Simulation summary

[PET-MAD-S 1.6 (machine-learned potential)] hexagonal Si3As3N(0001) surface (space group P63/m, No. 176), 5.7-Å-thick slab: surface energy = 0.36 J/m2
[PET-OMat-S (machine-learned potential)] HgZn3S4 (space group Cm), (010) surface, 5.9 Å film: surface energy = 0.30 J/m2